DFT results

Formula, Symmetry, Case, Theory, Remark, Surface energy per unit area [J/m2], lab value
AISe (100) surface, "P4/nmm, tetragonal", t_film = 7.8 Å, DFT-PBE, doubtful: it includes the strain energy of another functional's geometry, 0.31, -
ZnCuSe₂ (11-20) surface, "R3m, rhombohedral", t_film = 7.9 Å, SevenNet-0 (machine-learned potential), -, 0.34, -
Si₂CGe (11-20) surface, "R3m, rhombohedral", t_film = 6.7 Å, revPBE, doubtful: it includes the strain energy of another functional's geometry, 0.37, -
HfNiGe2, Pmn21, "(100) surface, 5.8 Å film", PET-OMat-S (machine-learned potential), -, 1.18, -
TiO, P-62m, "(10-10) surface, 7.1 Å film", DFT (LDA), -, 2.37, -
wurtzite GaP, P63mc, "(11-20) surface, 7.6 Å film", DFT (r2SCAN), doubtful: it includes the strain energy of another functional's geometry, 0.79, "GaP (zinc-blende, F-43m): surface energy 1.9 J/m² ((110) face)"
CsCl-type caesium hydride (110) surface, -, t_film = 16.3 Å, PBE+D3(BJ), doubtful: it includes the strain energy of another functional's geometry, 0.25, -
ordered Ge₀.₅Si₀.₅O₂ (010) surface, "Cmmm, orthorhombic", t_film = 12.4 Å, PBEsol+D3(BJ), doubtful: it includes the strain energy of another functional's geometry, 1.53, -